Crystal	Case	Theory	Remark	Log10 of the rate constant in cm³ molecule⁻¹ s⁻¹ (100 °C, high-pressure limit)	Log10 of the rate constant in cm³ molecule⁻¹ s⁻¹ (200 °C, high-pressure limit)	Log10 of the rate constant in cm³ molecule⁻¹ s⁻¹ (300 °C, high-pressure limit)	Log10 of the rate constant in cm³ molecule⁻¹ s⁻¹ (400 °C, high-pressure limit)
exchange reaction RuF5(g) + AlH3(g) → RuHF4(g) + AlH2F(g)	-	transition-state theory with Eckart tunneling on PBE0-D3(BJ)//ωB97X-D3(BJ)	not checked against measurements; part of the path wasn't followed, so the barrier may be higher; overstated, as the saddle lies below the reactants; the pair may be trapped as a complex	-9.4	-9.5	-9.8	-10.1
OsO4 + H2 → OsO2(OH)2 (addition, gas phase)	-	transition-state theory with Eckart tunneling on CCSD(T)//ωB97X-D3(BJ)	not checked against measurements; may be far slower at low pressure; its basis overbinds saddles with such heavy atoms, so the barrier is probably too low	-26.4	-23.4	-21.4	-19.9
gas-phase oxidative addition Mo(CH2CHCH2)Cp(CO) + SiH2Cl2 → Mo(CH2CHCH2)(SiH2Cl)CpCl(CO)	-	transition-state theory with Eckart tunneling on ωB97M-V//ωB97X-D3(BJ)	this method missed its lab check on rates; part of the path wasn't followed, so the barrier may be higher; overstated, as the saddle lies below the reactants; may be far slower at low pressure	-13.3	-13.9	-14.3	-14.5
the gas-phase protolysis In(CH3)3 + CH3OH → In(CH3O)(CH3)2 + CH4	-	transition-state theory with Eckart tunneling on PW6B95-D3(BJ)//ωB97X-D3(BJ)	the same calculation in ωB97M-V missed its lab check on rates	-19.4	-18.4	-17.7	-17.1
vapor-phase conversion of Rh(CH2CHCH2)(CO)2 to Rh(N(CH3)2)(CO)2 by ligand exchange with SiH3N(CH3)2 (byproduct SiH3CH2CHCH2)	-	transition-state theory with Eckart tunneling on ωB97M-V//ωB97X-D3(BJ)	not checked against measurements	-34.7	-30.9	-28.4	-26.6
the gas-phase protolysis AlH(CH3)2 + N2H4 → AlH(NH2NH)(CH3) + CH4	-	transition-state theory with Eckart tunneling on PW6B95-D3(BJ)//ωB97X-D3(BJ)	the same calculation in ωB97M-V missed its lab check on rates	-16.6	-16.2	-15.8	-15.5
gas-phase reaction MoF6 + Si(NH2)(OSiH3)3 → Mo(NH2)F5 + SiF(OSiH3)3	second reactant: a molecular model of an amino group on oxide; surface modeled: silicon oxynitride	transition-state theory with Eckart tunneling on PBE0-D3(BJ)//ωB97X-D3(BJ)	not checked against measurements	-20.4	-19.7	-19.3	-18.9
exchange reaction TiBr4(g) + BCl3(g) → TiBr3Cl(g) + BBrCl2(g)	-	transition-state theory with Eckart tunneling on ωB97M-V//ωB97X-D3(BJ)	not checked against measurements	-21.1	-19.7	-18.7	-18.0
the gas-phase oxidative addition Ru(chd)(CO)2 + NH3 → RuH(NH2)(chd)(CO)2	chd: 1,3-cyclohexadiene	transition-state theory with Eckart tunneling on r2SCAN-D4//ωB97X-D3(BJ)	the same calculation in ωB97M-V missed its lab check on rates; part of the path wasn't followed, so the barrier may be higher; may be far slower at low pressure	-26.5	-23.8	-22.0	-20.7
gas-phase reaction HfCpCl3 + Si(CH3)(OSiH3)3 → Hf(CH3)Cl3 + Si(OSiH3)3(cyclo[CHCHCHCHCH])	second reactant: a molecular model of a methyl; surface modeled: a low-k organosilicate	transition-state theory with Eckart tunneling on ωB97M-V//ωB97X-D3(BJ)	not checked against measurements; another of the model's groups binds in the highest saddle, which may lie too low; part of the path wasn't followed, so the barrier may be higher	-50.3	-43.4	-38.9	-35.7
gas-phase reaction CH3CH2OH + Si(OH)3(Si(OH)3) → SiH(OH)3 + Si(OH)3(OCH2CH3)	second reactant: a molecular model of an oxygen vacancy, which is an Si-Si bond; surface modeled: silica	transition-state theory with Eckart tunneling on PBE0-D3(BJ)//ωB97X-D3(BJ)	not checked against measurements	-29.6	-26.7	-24.8	-23.5
gas-phase oxidative addition Pt(acac)2 + Si2H6 → Pt(SiH3)2(acac)2	acac: acetylacetonate	transition-state theory with Eckart tunneling on ωB97M-V//ωB97X-D3(BJ)	this method missed its lab check on rates; may be far slower at low pressure	-28.9	-25.8	-23.7	-22.3
bimolecular oxidative-addition reaction between Pt(CH3)2(CO)(g) and NH3(g) producing PtH(CH3)2(NH2)(CO)(g)	-	transition-state theory with Eckart tunneling on PW6B95-D3(BJ)//ωB97X-D3(BJ)	the same calculation in ωB97M-V missed its lab check on rates; may be far slower at low pressure	-29.1	-25.8	-23.6	-22.0
H + GeCl4 → HCl + GeCl3 (abstraction, gas phase)	-	transition-state theory with Eckart tunneling on CCSD(T)//ωB97X-D3(BJ)	this method's rates of abstraction were about tenfold off measurements; its basis overbinds saddles with such heavy atoms, so the barrier is probably too low	-16.7	-15.3	-14.3	-13.6
protonolysis channel of the gas-phase TaCl5 + (CH3)2NNH2 reaction leading to Ta(CH3N(CH3)NH)Cl4 + HCl	-	transition-state theory with Eckart tunneling on r2SCAN-D4//ωB97X-D3(BJ)	the same calculation in ωB97M-V missed its lab check on rates	-14.1	-14.4	-14.5	-14.5
silyl-transfer reaction Ga(CH3)3 + Si2H6 → Ga(SiH3)(CH3)2 + SiH3CH3 in the gas phase	-	transition-state theory with Eckart tunneling on r2SCAN-D4//ωB97X-D3(BJ)	not checked against measurements	-32.2	-28.5	-26.1	-24.3